| Compound | Case | Method | Remark | Result |
|---|---|---|---|---|
| a-SiO2 with 4.1 Si-CH3 groups/nm² | etch step (*O)3Si(CH3) + HF(g) + H2O(g) → (*O)3SiF + CH4(g) + H2O(g) (HF replacing CH3, with H2O as the proton's relay), four-coordinate Si site, Si-O = 1.61/1.64/1.66 Å and Si-C = 1.84 Å in the initial state, 1.84 Å bond dissociates, 1.45 nm² periodic cell | transition-state theory on rev-vdW-DF2//r2SCAN+rVV10 | r2SCAN+rVV10 missed its lab check on barriers; a lower path may exist; may include the release of crowding strain; one patch of a glass that a learned potential made; one site of one small amorphous model | log10 of the rate constant in s⁻¹ for reaction from the adsorbed state at 25 °C -27.6; log10 of the rate constant in s⁻¹ for reaction from the adsorbed state at 250 °C -10.8; log10 of the rate constant in s⁻¹ for reaction from the adsorbed state at 600 °C -1.9 |
| hydroxylated α-Al2O3(0001) surface (15.3 bridging OH nm⁻²) | reaction O-H* + SiHCl3 → O-SiHCl2* + HCl (first ligand exchange), slab model with a 1.37 nm² lateral cell | transition-state theory on ωB97M-V//r2SCAN+rVV10 | r2SCAN+rVV10 missed its lab check on barriers | log10 of the rate constant in s⁻¹ from the adsorbed state at 300 °C 7.1; log10 of the rate constant in s⁻¹ from the adsorbed state at 400 °C 7.8 |
| H-covered Si(110) surface, apart from the reacting sites | reaction PH2C(CH3)3(g) → PHC(CH3)3* + H* (dissociative adsorption) at two bonded surface atoms (bare Si and bare Si), slab model with a 1.25 nm² lateral cell | transition-state theory on HSE06-D3(BJ)//r2SCAN+rVV10 with a CCSD(T) cluster correction | r2SCAN+rVV10 missed its lab check on barriers | log10 of the rate constant in s⁻¹ from the adsorbed state at 400 °C 6.6; log10 of the rate constant in s⁻¹ from the adsorbed state at 600 °C 8.1; log10 of the rate constant in s⁻¹ from the adsorbed state at 800 °C 9.1; log10 of the rate constant in s⁻¹ from the adsorbed state at 1000 °C 9.8 |
| Mo(110) with a terrace F coverage of 0.9 nm⁻² | etch step *MoF + *F → MoF2(g) (the Mo is an adatom, and takes F from the terrace), periodic surface cell, 1.12 nm² in area | transition-state theory on rev-vdW-DF2//r2SCAN+rVV10 | not checked against measurements; a higher saddle may lie on the way; the products lie above the transition state | log10 of the barrier-crossing rate constant in s⁻¹ at 25 °C 2.6; log10 of the barrier-crossing rate constant in s⁻¹ at 250 °C 7.0; log10 of the barrier-crossing rate constant in s⁻¹ at 600 °C 9.4 |
| HfF4(100) | ligand transfer F* + Hacac → acac* + HF, which hands acac to a top Hf atom (originally bonded to 6 F), periodic surface cell, 1.52 nm² in area | transition-state theory on ωB97M-V//r2SCAN+rVV10 | r2SCAN+rVV10 missed its lab check on barriers; the products lie above the transition state | log10 of the rate constant (s⁻¹) from the adsorbed state at 150 °C 6.0; log10 of the rate constant (s⁻¹) from the adsorbed state at 250 °C 7.3; log10 of the rate constant (s⁻¹) from the adsorbed state at 350 °C 8.2 |
| otherwise clean Si(001)-2×1, with its top three layers of Ge | reaction Cl* + H* → HCl(g) (recombinative desorption) at neighbouring atoms of two dimers in one row (Ge-Cl and Ge-H), slab model with a 2.36 nm² lateral cell | transition-state theory on r2SCAN+rVV10 | this method missed its lab check on barriers; a state with two lone dangling bonds may have a lower, spin-polarized form; the products lie above the transition state | log₁₀ of the first-order rate constant for barrier crossing at 400 °C, in s⁻¹ 3.6; log₁₀ of the first-order rate constant for barrier crossing at 600 °C, in s⁻¹ 5.7; log₁₀ of the first-order rate constant for barrier crossing at 800 °C, in s⁻¹ 7.1; log₁₀ of the first-order rate constant for barrier crossing at 1000 °C, in s⁻¹ 8.0 |
| clean Si(001)-(2×1) with one top-layer Sn neighbour that is not bonded to the reaction site, at the nearest like site | reaction Si2H6(g) → Si2H5* + H* (dissociative adsorption) at the two atoms of one dimer (bare Si and bare Si), slab model with a 2.36 nm² lateral cell | transition-state theory on r2SCAN+rVV10 | this method missed its lab check on barriers | log10 of the rate constant in s⁻¹ from the adsorbed state at 800 °C 10.6; log10 of the rate constant in s⁻¹ from the adsorbed state at 1000 °C 10.8 |
| β-Si3N4(0001) terminated with 6.0 NH2 and 6.0 NH groups per nm² | reaction N-SiCl3* + N2H4 → N-SiCl2(NHNH2)* + HCl (co-reactant's ligand exchange; following N-H* + SiCl4 → N-SiCl3* + HCl; the grafted Si is bonded to one NH of the surface), slab model with a 1.50 nm² lateral cell | transition-state theory on rev-vdW-DF2//r2SCAN+rVV10 | r2SCAN+rVV10 missed its lab check on barriers; the products lie above the transition state | log10 of the rate constant in s⁻¹ from the adsorbed state at 300 °C 7.7; log10 of the rate constant in s⁻¹ from the adsorbed state at 400 °C 8.5 |
| 4H-SiC(000-1) that is otherwise covered with H | reaction SiH3* → SiH2* + H* (decomposition of an adsorbed fragment; the group's H moves to a surface C atom that is two bonds from its site) at two neighbouring top atoms (C-SiH3 and bare C), slab model with a 0.98 nm² lateral cell | transition-state theory on ωB97M-V//r2SCAN+rVV10 | r2SCAN+rVV10 missed its lab check on barriers | log₁₀ of the first-order rate constant for barrier crossing at 1100 °C, in s⁻¹ 9.9; log₁₀ of the first-order rate constant for barrier crossing at 1350 °C, in s⁻¹ 10.3; log₁₀ of the first-order rate constant for barrier crossing at 1600 °C, in s⁻¹ 10.6 |
| clean Si0.75Ge0.25(001)-(2×1) surface of a layer commensurate with the silicon lattice (−1.0% in-plane strain) | reaction As (adatom) + Si (top layer) → As (top layer) + Si (adatom) (an adatom's exchange into the top layer), slab model with a 2.36 nm² lateral cell | transition-state theory on rev-vdW-DF2//r2SCAN+rVV10 | not checked against measurements; a bare dimer is flat rather than buckled in some state; one random arrangement of the alloy | log₁₀ of the first-order rate constant for barrier crossing at 400 °C, in s⁻¹ 4.3; log₁₀ of the first-order rate constant for barrier crossing at 600 °C, in s⁻¹ 6.3; log₁₀ of the first-order rate constant for barrier crossing at 800 °C, in s⁻¹ 7.6; log₁₀ of the first-order rate constant for barrier crossing at 1000 °C, in s⁻¹ 8.5 |
| fluorinated (-111) surface of monoclinic ZrO2 with 18.0 F atoms per nm² | ligand transfer F* + Ga(NMe2)3 → NMe2* + GaF(NMe2)2, which hands NMe2 to a top Zr atom (originally bonded to 5 F and 3 O), periodic surface cell, 1.33 nm² in area | transition-state theory on HSE06-D3(BJ)//r2SCAN+rVV10 | r2SCAN+rVV10 missed its lab check on barriers; a higher saddle may lie on the way; a lower path may exist; the products lie above the transition state; the starting site has a lower form; the surface is metastable, as it has a lower form | log10 of the rate constant (s⁻¹) from the adsorbed state at 150 °C 7.8; log10 of the rate constant (s⁻¹) from the adsorbed state at 250 °C 8.9; log10 of the rate constant (s⁻¹) from the adsorbed state at 350 °C 9.6 |
| otherwise H-covered Ge(110) | reaction Cl* + H* → HCl(g) (recombinative desorption) at two bonded surface atoms (Ge-Cl and Ge-H), 1.36 nm² cell | transition-state theory on r2SCAN+rVV10 | this method missed its lab check on barriers; the products lie above the transition state | log₁₀ of the first-order rate constant for barrier crossing at 300 °C, in s⁻¹ -3.8; log₁₀ of the first-order rate constant for barrier crossing at 400 °C, in s⁻¹ -1.2; log₁₀ of the first-order rate constant for barrier crossing at 500 °C, in s⁻¹ 0.7 |
| Cu(111) with a terrace I coverage of 1.1 nm⁻² | etch step *CuI + *I → CuI2(g) (the Cu is an adatom, and takes I from the terrace), periodic surface cell, 0.88 nm² in area | transition-state theory on rev-vdW-DF2//r2SCAN+rVV10 | not checked against measurements; the products lie above the transition state | log10 of the barrier-crossing rate constant in s⁻¹ at 25 °C 11.1; log10 of the barrier-crossing rate constant in s⁻¹ at 250 °C 11.7; log10 of the barrier-crossing rate constant in s⁻¹ at 600 °C 12.0 |
| YF3(010) | ligand transfer F* + Hacac → acac* + HF, which hands acac to a top Y atom (originally bonded to 8 F), periodic surface cell, 1.66 nm² in area | transition-state theory on ωB97M-V//r2SCAN+rVV10 | r2SCAN+rVV10 missed its lab check on barriers; the products lie above the transition state | log10 of the rate constant (s⁻¹) from the adsorbed state at 150 °C 5.1; log10 of the rate constant (s⁻¹) from the adsorbed state at 250 °C 6.4; log10 of the rate constant (s⁻¹) from the adsorbed state at 350 °C 7.3 |
| clean (-111) facet of monoclinic HfO2 | reaction MoCl5 → MoCl4* + Cl* (dissociative adsorption), slab model with a 1.31 nm² lateral cell | transition-state theory on r2SCAN+rVV10 | this method missed its lab check on barriers | log10 of the rate constant in s⁻¹ from the adsorbed state at 100 °C 8.3; log10 of the rate constant in s⁻¹ from the adsorbed state at 200 °C 9.2; log10 of the rate constant in s⁻¹ from the adsorbed state at 300 °C 9.7; log10 of the rate constant in s⁻¹ from the adsorbed state at 400 °C 10.1 |
| hydroxylated bixbyite In2O3(111), with 3.4 bridging OH per nm² | reaction O-H* + InMe3 → O-InMe2* + CH4 (first ligand exchange), 1.78 nm² cell | transition-state theory on rev-vdW-DF2//r2SCAN+rVV10 | r2SCAN+rVV10 missed its lab check on barriers | log10 of the rate constant in s⁻¹ from the adsorbed state at 100 °C 6.6; log10 of the rate constant in s⁻¹ from the adsorbed state at 200 °C 8.0; log10 of the rate constant in s⁻¹ from the adsorbed state at 300 °C 8.9; log10 of the rate constant in s⁻¹ from the adsorbed state at 400 °C 9.5 |
| bare Rh(111) | reaction Co(C5H5)(CO)* → Co(C5H5)* + CO* (further dissociation; following CoCp(CO)2 → Co(C5H5)(CO)* + CO*; the grafted Co is bonded to three Rh of the surface), 0.99 nm² cell | transition-state theory on r2SCAN+rVV10 | not checked against measurements; r2SCAN+rVV10's magnetism here may be an artefact | log₁₀ of the first-order rate constant for barrier crossing at 100 °C, in s⁻¹ 10.2; log₁₀ of the first-order rate constant for barrier crossing at 200 °C, in s⁻¹ 11.0; log₁₀ of the first-order rate constant for barrier crossing at 300 °C, in s⁻¹ 11.5; log₁₀ of the first-order rate constant for barrier crossing at 400 °C, in s⁻¹ 11.8 |
| N-adatom-decorated GaN(0001)-(2×2) covered with H apart from the reacting site | reaction CH3* + H* → CH4(g) (recombinative desorption) at an adatom and the nearest rest atom (N-CH3 and Ga-H), slab model with a 1.05 nm² lateral cell | transition-state theory on r2SCAN+rVV10 | this method missed its lab check on barriers; a spin crossing wasn't calculated; its electronic state is in doubt | log₁₀ of the first-order rate constant for barrier crossing at 700 °C, in s⁻¹ -2.9; log₁₀ of the first-order rate constant for barrier crossing at 900 °C, in s⁻¹ 0.4; log₁₀ of the first-order rate constant for barrier crossing at 1100 °C, in s⁻¹ 2.7 |
| unpassivated Al(111) surface | reaction SiMe3* → SiMe2* + Me* (further dissociation; following SiMe3(NMe2) → SiMe3* + NMe2*; the grafted Si is bonded to one Al of the surface), slab model with a 1.10 nm² lateral cell | transition-state theory on RPBE//r2SCAN+rVV10 | not checked against measurements | log k (base 10, s⁻¹) relative to the beginning of the reaction pathway, T = 100 °C -4.8; log k (base 10, s⁻¹) relative to the beginning of the reaction pathway, T = 200 °C -1.1; log k (base 10, s⁻¹) relative to the beginning of the reaction pathway, T = 300 °C 1.3; log k (base 10, s⁻¹) relative to the beginning of the reaction pathway, T = 400 °C 3.0 |
| amorphous Si2N2O with surface concentrations [NH2] = 1.7 nm⁻², [OH] = 3.4 nm⁻² and [NH] = 3.4 nm⁻² | etch step (*NH)2(*O)Si(OH) + HCl(g) → (*NH)(*O)SiCl(OH) + *NH2 (HCl breaking the Si-N back bond), attack on the 1.73 Å bond of the Si with pre-reaction bonds to O (1.62, 1.66 Å) and N (1.70, 1.73 Å), in a cell of 1.18 nm² | transition-state theory on r2SCAN+rVV10 | this method missed its lab check on barriers; a higher saddle may lie on the way; a proton is already shared or passed in the adsorbed state; its edge-sharing tetrahedra may be unusually reactive; one patch of a glass that a learned potential made; one site of one small amorphous model; the saddle covers only a later part of the step; the surface is metastable, as it has a lower form | log10 of the rate constant in s⁻¹ for reaction from the adsorbed state at 25 °C -3.8; log10 of the rate constant in s⁻¹ for reaction from the adsorbed state at 250 °C 3.2; log10 of the rate constant in s⁻¹ for reaction from the adsorbed state at 600 °C 7.0 |